Task: estimate the optB88-vdW//r²SCAN+rVV10 result for the reaction O-H* + Co(iPr-amd)2 → O-Co(iPr-amd)* + HiPr-amd (Co(iPr-amd)2 = bis(N,N'-diisopropylacetamidinato)cobalt) at a full inhibitor layer of (dimethylamino)trimethylsilane (bound by SiMe3(NMe2) + H* → SiC3H9* + C2H7N; 2.8 per nm²) on a-SiO$_2$ with an OH site density of 4.1 sites/nm² (cell footprint 1.45 nm²) (remark: not checked against measurements; a higher saddle may lie on the way; from a constrained structure, not a true saddle; one patch of a glass that a learned potential made; the slab has a lower form; the true top may be higher).
Answer: transition-state energy relative to the separated reactants 1.41 eV, activation energy from the adsorbed state 2.58 eV and TS energy on the inhibited surface relative to that on the uninhibited surface, each at its best site 2.65 eV

Task: estimate the optB88-vdW//r²SCAN+rVV10 result for the reaction HfCl4 → HfCl3* + Cl* at a full inhibitor layer of acetone (bound by acetone → C3H5O* + ½ H2; 4.4 per nm²) on clean Ru(0001) surface (cell footprint 1.57 nm²) (remark: not checked against measurements; from a constrained structure, not a true saddle; the inhibitors move aside, over an unknown barrier; the top may be a constrained point on the way into the layer).
Answer: transition-state energy relative to the separated reactants -0.61 eV and TS energy on the inhibited surface relative to that on the uninhibited surface, each at its best site 1.63 eV

Task: estimate the transition-state theory on rev-vdW-DF2//r²SCAN+rVV10 result for the reaction Mo(CO)6 → Mo(CO)5* + CO* at a full inhibitor layer of benzenethiol (bound by PhSH → C6H5S* + ½ H2; 2.8 per nm²), less one molecule per cell, on bare TiN(100) (1.78 nm² cell, gas at 10 Pa) (remark: not checked against measurements; its electronic state is in doubt; the inhibitors move aside, over an unknown barrier; with estimated vibrations).
Answer: Arrhenius activation energy of the reaction from the adsorbed state at 250 °C 1.06 eV, log10 of the rate constant from the adsorbed state in s⁻¹ at 250 °C 2.9 and log10 of the forward rate per site in s⁻¹ at 250 °C, ignoring the reverse reaction -4.3

Q: What does transition-state theory on optB88-vdW//r²SCAN+rVV10 give for triisobutylaluminium adsorbed on amorphous Si$_3$N$_4$, surface groups: 4.3 NH$_2$/nm² + 4.3 NH/nm² (at a gas pressure of 10 Pa, in a 2.33 nm² simulation cell) (remark: not checked against measurements; one patch of a glass that a learned potential made; the slab has a lower form)?
A: The log10 θ$_{eq}$ of the intact molecule at 250 °C, neglecting reactions is 0.0.

Q: What does ωB97M-V//r²SCAN+rVV10 give for the reaction Mo(CO)6 → Mo(CO)5* + CO on aminated monoclinic HfO$_2$(001) with 3.8 × 10¹⁴ cm⁻² bridging NH$_2$ and 3.8 × 10¹⁴ cm⁻² bridging OH (cell footprint 1.06 nm²) (remark: not checked against measurements; the slab has a lower form)?
A: The adsorbed-product state energy with respect to the isolated reactants is 0.06 eV, the ΔE$_{rxn}$ (separated reactants → separated products) is 0.28 eV and the byproduct desorption energy, E$_{des}$ is 0.22 eV.

Task: estimate the transition-state theory on rev-vdW-DF2//r²SCAN+rVV10 result for the reaction HfI4 → HfI3* + I* at a full inhibitor layer of ethanol (bound by EtOH → C2H5O* + ½ H2; 6.7 per nm²), less one molecule per cell, on bare W(110) (1.48 nm² cell, gas at 10 Pa) (remark: not checked against measurements; from a constrained structure, not a true saddle; the inhibitors move aside, over an unknown barrier; the reference layer relaxed to a lower form; the top may be a constrained point on the way into the layer; with estimated vibrations).
Answer: log10 of the rate constant from the adsorbed state in s⁻¹ at 250 °C 6.8, common logarithm of the rate coefficient for the reverse process (per second) at 250 °C 10.6 and log10 of the forward rate per site in s⁻¹ at 250 °C, ignoring the reverse reaction -3.8

Task: estimate the transition-state theory on rev-vdW-DF2//r²SCAN+rVV10 result for the reaction Ru(tmm)(CO)3 → Ru(tmm)(CO)2* + CO (Ru(tmm)(CO)3 = tricarbonyl(trimethylenemethane)ruthenium) at a full inhibitor layer of (dimethylamino)trimethylsilane (bound by SiMe3(NMe2) → SiMe3(NMe2)*; 0.9 per nm²) on amorphous Al2O3 with 7.2 F per nm² (1.11 nm² cell, gas at 10 Pa) (remark: not checked against measurements; one patch of a glass that a learned potential made; the slab has a lower form; with estimated vibrations).
Answer: Arrhenius activation energy of the reaction from the adsorbed state at 250 °C 1.83 eV, log10 of the rate constant from the adsorbed state in s⁻¹ at 250 °C -3.8, common logarithm of the rate coefficient for the reverse process (per second) at 250 °C 12.7 and log10 of the reactive sticking coefficient at 250 °C -15.4

Q: What does r²SCAN+rVV10 give for the reaction C5H13O2Si* + H2O → C5H14O3Si + H* at a full inhibitor layer of trimethoxy(propyl)silane (bound by Si(nPr)(OMe)3 → SiC5H13O2* + CH3O*; 1.3 per nm²) on bare C54-TiSi2(001) (1.57 nm² cell) (remark: this method missed its lab check on layers' densities and losses; other bonds change too; the slab has a lower form)?
A: The adsorbed-product state energy with respect to the isolated reactants is -0.88 eV, the ΔE$_{rxn}$ (separated reactants → separated products) is 0.74 eV and the byproduct desorption energy, E$_{des}$ is 1.62 eV.

Task: estimate the transition-state theory on optB88-vdW//r²SCAN+rVV10 result for the reaction C6H17N2Si* → CH2* + C5H15N2Si* at a full inhibitor layer of bis(dimethylamino)dimethylsilane (bound by SiMe2(NMe2)2 → SiC6H17N2* + ½ H2; 0.7 per nm²) on clean Co(0001) surface (cell footprint 1.47 nm²) (remark: r2SCAN+rVV10 missed its lab check on layers' densities and losses; the products may lie far above their lowest places; with estimated vibrations).
Answer: common logarithm of the rate coefficient for the reverse process (per second) at 250 °C 10.6

Task: estimate the r²SCAN+rVV10 result for the reaction Ru(cymene)(chd) → C16H21Ru* + H* (by C-H scission; Ru(cymene)(chd) = (1,3-cyclohexadiene)(p-cymene)ruthenium) on native oxide of molybdenum, modeled as amorphous MoO$_3$ with 4.1 OH per nm² (cell footprint 1.46 nm²) (remark: not checked against measurements; its electronic state is in doubt; one patch of a glass that a learned potential made).
Answer: ΔE$_r$ for forming the adsorbed products from the non-interacting reactants, with the surface annealed -1.82 eV

Q: What does rev-vdW-DF2//r²SCAN+rVV10 give for tricarbonyl(1,3-cyclohexadiene)ruthenium adsorbed on clean c-TaN(100), distorted (cell footprint 1.54 nm²) (remark: not checked against measurements; a structure isn't fully relaxed; its electronic state is in doubt; the ideal slab's distortion is peculiar to this cell)?
A: The adsorption energy for molecular (undissociated) adsorption, negative if favourable is -2.74 eV.

Task: estimate the transition-state theory on HSE06-D3(BJ)//r²SCAN+rVV10 result for the reaction Si-H* + Hf(NEtMe)4 → Si-NEtMe* + HfH(NEtMe)3 (Hf(NEtMe)4 = tetrakis(ethylmethylamido)hafnium) on Si(110) at 1 ML H coverage (one H on every top-layer Si) (at a gas pressure of 10 Pa, in a 1.25 nm² simulation cell) (remark: r2SCAN+rVV10 missed its lab check on sticking probabilities; crowded by its periodic images; from a constrained structure, not a true saddle; with estimated vibrations).
Answer: log10 of the rate constant from the adsorbed state in s⁻¹ at 250 °C -1.0

Task: estimate the r²SCAN+rVV10 result for H2 adsorbed on non-crystalline TiO$_2$ with 4.1 OH groups per square nanometre and Mo(=NtBu)2(NMe2) grafted onto O by dimethylamine elimination between Mo(=NtBu)2(NMe2)2 and a surface O-H group (cell footprint 1.46 nm²) (remark: not checked against measurements; one patch of a glass that a learned potential made; the precursor's own reaction is doubtful).
Answer: adsorption energy for molecular (undissociated) adsorption, negative if favourable -0.19 eV

Q: What does rev-vdW-DF2//r²SCAN+rVV10 give for the reaction HfCl4 → HfCl3* + Cl* at a full inhibitor layer of butanoic acid (bound by nPrCOOH → C4H7O2* + ½ H2; 6.1 per nm²), less one molecule per cell, on clean Cu(111) surface (cell footprint 1.48 nm²) (remark: not checked against measurements; the inhibitors move aside, over an unknown barrier)?
A: The adsorbed-product state energy with respect to the isolated reactants is -1.22 eV.

Task: estimate the r²SCAN+rVV10 result for the reaction Ru(dmbd)(CO)3 → RuC9H10O3* (in which the surface's O-H bond parts; Ru(dmbd)(CO)3 = tricarbonyl(2,3-dimethylbutadiene)ruthenium) on (0001) facet of hexagonal La$_2$O$_3$ bearing 10.0 hydroxyl (OH) groups per square nanometer (cell footprint 1.20 nm²) (remark: the slab has a lower form; the surface has many forms, and lower ones may exist).
Answer: atoms-in-molecules (AIM) charge of the reacting O atom at the transition state -1.23 e, atoms-in-molecules (AIM) charge of the reacting H atom at the transition state 0.60 e and atoms-in-molecules (AIM) charge of the reacting C atom at the transition state 1.03 e